According to SCAN, Sc4BiSb3Se4 (I4mm) has a density of states within about 0.4 eV of the Fermi energy of 0.446 states/eV per atom. At the SCAN level, In3B3As4Sb2 (P3m1) shows a density of states within about 0.4 eV of the Fermi energy of 0.155 states/eV per atom. At the r2SCAN meta-GGA level, LaRhC2 (Amm2) shows a density of states within about 0.4 eV of the Fermi energy of 0.179 states/eV per atom and a maximum phonon frequency at Γ (simulation cell) of 1437 cm^-1. At the optPBE-vdW level, Pd2Ni2GeSi (P4mm) shows a density of states within about 0.4 eV of the Fermi energy of 0.239 states/eV per atom.